At the optB88-vdW level, neutral Cᵢ in Al₈MoTi₃ (space group Amm2, No. 38) (36-atom simulation cell, with respect to the elemental phases) (remark: doubtful: it includes the strain energy of another functional's geometry) shows an E_f of 0.19 eV.
According to SCAN, Ga_Al (site 2 of 2) in ordered AlAs₀.₅Sb₀.₅ (space group P2, No. 3) (1 out of 12) has a calculated largest energy gap near the Fermi level of 1.256 eV and a calculated E_LUMO − E_HOMO of 1.256 eV.